Simulation summary

Sb2Mn2O7 (space group Fd-3m) was studied in PBEsol (remark: not the ground state), where its conduction-band effective mass equals 1.09 m_e.

rocksalt TiN (space group Fm-3m) (under uniaxial strain of +1.5% in the [111] direction, other dimensions fixed) was studied in GFN1-xTB (tight binding), where its total energy per atom referenced to zero strain equals 3.069 meV/atom and its uniaxial stress (tension positive) equals 5.334 GPa.

HfSnSiO6 (space group P2) was studied in PBE, where its lattice constant a equals 5.635 Å, its unit-cell parameter b equals 6.356 Å, its unit-cell parameter c equals 5.740 Å, its theoretical density equals 3.811 g/cm^3 and its average nearest-neighbor distance equals 1.770 Å.

CoCu (space group P-6m2) was studied in LDA, where its DOS within ~0.2 eV of EF equals 1.154 states/eV per atom, its Fermi-surface average of vF equals 2.935 10⁵ m/s, its degree of spin polarisation around EF equals -68.62 % and its largest on-site spin moment equals 1.561 Bohr magnetons.